Q: What does r²SCAN give for Zr2CuP [Amm2]?
A: The resistivity times mean free path along worst axis is 23.8 ×10⁻¹⁶ Ω m².